DFT results

tetragonal AlBP2 (space group #115) | WC (remark: doubtful: it includes the strain energy of another functional's geometry) | energy of mixing from BP and AlP in the F-43m structure 260.4 meV/atom